Calculated properties

With PBEsol on HSE06 geometries, we obtain for an yttrium substitutional on zirconium complexed with a tantalum substitutional on zirconium in monoclinic zirconia in P2₁/c (charge +1, spin 1/2, about C1 symmetry, nucleus: Zr with 7 O at 2.03 to 2.34 Å, 2.17 Å from the atom with the most spin) a quadrupole coupling eQVzz/h of ⁹¹Zr of 19.9 MHz and a net spin on the atom (in its Voronoi cell) of -0.012 electrons. Calculations on F on O's site next to P on Si's site in ZrSiO4 in I41/amd (charge -1, spin 1/2, about C1 symmetry, nucleus: Zr with 1 F at 2.10 Å and 7 O at 2.17 to 2.33 Å, 3.47 Å from the atom with the most spin) with DD-PBE0 on HSE06 geometries (remark: not checked against measurements; this charge is never the stable one) yield a quadrupole coupling eQVzz/h of ⁹¹Zr of -33.2 MHz. With DD-PBE0 on HSE06 geometries, we obtain for a scandium substitutional on hafnium complexed with a fluorine substitutional on oxygen in HfZrO₄ (HZO) in Pc (polar orthorhombic phase, Hf and Zr in alternate (001) planes, charge -1, spin 1/2, on the O site with 2 Hf and 1 Zr at a mean 2.11 Å, about C1 symmetry, nucleus: Zr with 6 O at 2.08 to 2.27 Å and 1 F at 2.34 Å, with the most spin) (remark: not checked against measurements; the sign means little, as η is near 1) a quadrupole coupling eQVzz/h of ⁹¹Zr of -40.3 MHz. With r²SCAN on HSE06 geometries, we obtain for a zirconium substitutional on hafnium complexed with a strontium substitutional on hafnium in monoclinic hafnium oxide in P2₁/c (charge -1, spin 1/2, about C1 symmetry, nucleus: Zr with 7 O at 1.94 to 2.29 Å, part of the defect, 3.84 Å from the atom with the most spin) a quadrupole coupling eQVzz/h of ⁹¹Zr of 35.8 MHz and a net spin on the atom (in its Voronoi cell) of 0.000 electrons.